Calculated properties

Crystal; Space group; System; Method; Remark; A_iso(¹³⁹La) [MHz]; Anisotropic ¹³⁹La hyperfine coupling constant b (A∥ = a + 2b) [MHz]
hexagonal La2O3; P-3m1; vacancy of O next to a vacancy of O, charge +1, spin 1/2, on the O site with 6 La at a mean 2.73 Å and the O site with 4 La at a mean 2.39 Å, about Cs symmetry, nucleus: La with 6 O at 2.33 to 2.74 Å, 6.69 Å from the atom with the most spin; r2SCAN on HSE06 geometries; "hardly checked against measurements for such a metal; the orbital term is left out, and may be large; the isotropic part lacks core polarization"; 128; 18.1